Compound, Symmetry, Case, Theory, "Mean distance from S to 2 C neighbours (for the defect's S, 96-site cell, one k-point) [Å]", Net spin moment [μB]
C, Fd-3m, "S on C's site next to S on C's site, charge -2, Cs symmetry", r2SCAN, 1.667, 0